{"compound": "reaction Rh(cod)Cp(g) + 13 HCOOH(g) → Rh(s) + 26 CO(g) + 43/2 H2(g)", "system": "cod: 1,5-cyclooctadiene", "method": "RPBE//rev-vdW-DF2", "remark": "this method missed its lab check, putting depositions too far uphill", "reaction energy without zero-point or thermal corrections [eV]": 27.07, "Gibbs reaction energy at 200 °C, all gases at 1 bar each [eV]": -0.94, "Gibbs reaction energy at 300 °C, all gases at 1 bar each [eV]": -5.61, "Gibbs reaction energy at 400 °C, all gases at 1 bar each [eV]": -10.32}
{"compound": "TiN(100) (clean surface)", "system": "reaction Ru(EtCp)2 → C14H17Ru* + H* (by C-H scission, on the surface's metal atoms; Ru(EtCp)2 = bis(ethylcyclopentadienyl)ruthenium) at a full inhibitor layer of N,N-dimethylaniline (bound by PhNMe2 → C8H10N* + ½ H2; 2.2 per nm²), A = 1.78 nm², P = 10 Pa", "method": "transition-state theory on r²SCAN+rVV10", "remark": "not checked against measurements; a higher saddle may lie on the way; its electronic state is in doubt; with estimated vibrations", "Arrhenius activation energy at 250 °C, relative to the adsorbed state [eV]": 2.89, "log10 of the frequency factor for reaction of the adsorbed molecule in s⁻¹ at 250 °C": 13.5, "log10 of the first-order rate constant for reaction of the adsorbed species, in s⁻¹, at 250 °C": -14.3}
{"compound": "metathesis reaction RhCl(CO)2 + SiH2Cl2 → RhH(CO)2 + SiHCl3 in the gas phase", "method": "r²SCAN-D4//ωB97X-D3(BJ)", "remark": "not checked against measurements", "298 K enthalpy of the transition structure for elementary step 2 of 2 on the singlet PES relative to infinitely separated reactants [kJ mol⁻¹]": -53.9}
{"compound": "carbon at the (20-21)[1-210] symmetric tilt grain boundary in hcp ruthenium", "system": "areal solute density 1/0.72 nm⁻²", "method": "PBEsol", "remark": "only its sign in r2SCAN was checked against measurements", "Rice-Wang change in work of separation per solute atom, solute at its most stable site on either fracture surface (negative if embrittling) [eV]": -0.78}